- a single Cu adatom at a B step (with a triangular microfacet) of Cu(111): transition-state theory on RPBE with r2SCAN+rVV10's prefactor (remark: the same calculation in r2SCAN+rVV10 missed its lab check on barriers; only a scale, as the barrier is under 3 kT) adatom jump rate per path on the terrace at 25 °C 2.5e+11 s⁻¹, adatom jump rate per path on the terrace at 100 °C 3.8e+11 s⁻¹, adatom jump rate per path on the terrace at 250 °C 6.1e+11 s⁻¹, adatom jump rate per path on the terrace at 400 °C 7.9e+11 s⁻¹
- isolated Mo adatom at an Al-alloyed close-packed step edge on Mo(110) (Al in alternate edge sites): transition-state theory on PBEsol with r2SCAN+rVV10's prefactor (remark: the same calculation in r2SCAN+rVV10 missed its lab check on barriers; the adatom is metastable, as it's lower once it enters or rearranges the surface; the added element's arrangement is assumed) adatom jump rate per path on the terrace at 25 °C 89 s⁻¹, adatom jump rate per path on the terrace at 100 °C 11000 s⁻¹, adatom jump rate per path on the terrace at 250 °C 2.5e+06 s⁻¹, adatom jump rate per path on the terrace at 400 °C 5.1e+07 s⁻¹
- single Rh adatom at an A-type step on Rh(111) with Ti in every other edge site: transition-state theory on RPBE with PBEsol's prefactor (remark: the same calculation in r2SCAN+rVV10 missed its lab check on barriers; the added element's arrangement is assumed) adatom jump rate per path on the terrace at 25 °C 5.4e+08 s⁻¹, adatom jump rate per path on the terrace at 100 °C 2.9e+09 s⁻¹, adatom jump rate per path on the terrace at 250 °C 1.9e+10 s⁻¹, adatom jump rate per path on the terrace at 400 °C 5.6e+10 s⁻¹
- a single Ti adatom at an A step (with a square microfacet) of Ru(0001): transition-state theory on PBEsol (remark: the same calculation in r2SCAN+rVV10 missed its lab check on barriers) adatom jump rate per path on the terrace at 25 °C 6.6e+06 s⁻¹, adatom jump rate per path on the terrace at 100 °C 9.7e+07 s⁻¹, adatom jump rate per path on the terrace at 250 °C 2.1e+09 s⁻¹, adatom jump rate per path on the terrace at 400 °C 1.1e+10 s⁻¹